First-principles data

Formula; Space group; System; Method; Remark; Electron affinity χ [eV]; experiment
ScAl2F9 (10-10); P-3m1; half a layer of F termination above AlF, 2 F and ScF, from the bulk band edges; HSE06; -; 3.21; -
Ba3CrO5 (112); I4/mcm; half a layer of Ba termination above O, from the bulk band edges; r²SCAN+U; -; 0.09; -
Tl2PtCl6 (110); Fm-3m; 2 Cl termination above Tl2PtCl2, from the bulk band edges; r²SCAN+rVV10; -; 5.64; -
tri-alpha-PbO2-type ZnTa2O6 (131); -; 2 O termination above O and 2 O, from the bulk band edges; HSE06; -; 3.82; -
Mg3V2O8 (110); Cmce; O termination above half a layer of O and MgVO, from the bulk band edges; r²SCAN; -; 4.50; -
Hg2SnS2Br2; P21/c; (001) surface, ending in S over Hg, Hg (out of HgBr2) and S, from the bulk band edges; r²SCAN+rVV10; -; 3.91; -
ordered In0.5Ga0.5N (100); Pmc21; InN termination above GaN, from the bulk band edges; r²SCAN; -; 4.13; -
LaY2TaO7; Cmcm; (011) surface, ending in O over 2 O, from the bulk band edges; HSE06; -; 1.73; -
Rb3AsO4 (011); Pnma; Rb termination above RbO, from the bulk band edges; r²SCAN; -; 0.34; -
Sc2Te3 (131); C2/m; Sc2Te3 termination above Sc2Te3, from the bulk band edges; r²SCAN+rVV10; -; 4.66; -
TbFe3(BO3)4 (01-12); R32; O termination above TbBO (out of TbFeB2O2) and O, from the bulk band edges; HSE06; 4f levels left out; 4.04; -
SrMgGe (101); Pnma; SrGe termination above Sr, from the bulk band edges; r²SCAN; -; 2.23; -
Ba4TeSe2S; Imma; (013) surface, ending in half a plane of Ba over Te2SeS, from the bulk band edges; r²SCAN+rVV10; -; 1.90; -
La3InTe6 (010); Cmc21; 2 Te termination above Te, from the bulk band edges; r²SCAN+rVV10; -; 4.31; -
Zn(N3)2; C2; (20-1) surface, ending in half a plane of N over N, from the bulk band edges; r²SCAN; -; 2.76; -
KCuO2 (100); Cmcm; KCuO2 termination above KCuO2, from the bulk band edges; r²SCAN; -; 3.20; -
K2MnS2 (010); Ibam; K termination above S, from the bulk band edges; HSE06; -; 0.31; -
low-cristobalite GaPO4 (011); -; 2 O termination above O, from the bulk band edges; r²SCAN; -; 4.09; -
trigonal Te; P3121; (11-20) surface, ending in 2 Te over Te, from the bulk band edges; HSE06; -; 4.20; Te (P3121): electron affinity = 4.6 eV
Ge5Si11; Cm; (112) surface, ending in Ge2Si6 over Ge3Si5, from the bulk band edges; r²SCAN; -; 4.35; -
K2Zn3(SeO3)4 (100); C2/c; K termination above Se, from the bulk band edges; HSE06; -; 0.46; -
monoclinic CuNb2O6 (010); -; half a layer of Cu termination above O, O, Nb, O, O, Nb, O, O and Cu, from the bulk band edges; HSE06; -; 4.38; -
SrPdTeO6 (11-22); P312; O termination above 2 O, from the bulk band edges; HSE06; -; 4.37; -
Ba3ZnTiWO9 (11-20); P63mc; 2 O termination above O, from the bulk band edges; r²SCAN; -; 2.85; -